{"compound": "diamond-cubic Ge", "space_group": "Fd-3m", "system": "interstitial Zn, neutral, 1e20 defects/cm³", "method": "r2SCAN + T-matrix and Boltzmann transport", "remark": "this method missed its lab check; sensitive to a small gap between the defect's levels", "lattice thermal conductivity at 300 K (free paths limited by boundaries to 20 nm) [W/(m K)]": 6.59, "lattice thermal conductivity at 300 K (free paths limited by boundaries to 100 nm) [W/(m K)]": 12.2, "lattice thermal conductivity at 300 K (free paths limited by boundaries to 1000 nm) [W/(m K)]": 19.8}
{"compound": "gas-phase ion-pair formation e⁻ + TiMeCl → TiMe⁺ + Cl⁻ + e⁻", "method": "r2SCAN-D4//ωB97X-D3(BJ)", "remark": "not checked against measurements", "thermochemical threshold energy at 0 K [eV]": 7.95}